- diffusion of the Al self-interstitial along the (101)[010] symmetric tilt grain boundary in θ-CuAl2: GGA-PBEsol (remark: not checked against measurements; the defect's lowest form includes an antisite, and might come apart; a lower structure of the clean boundary exists) segregation energy from the same defect in bulk CuAl2 (negative if bound) -0.71 eV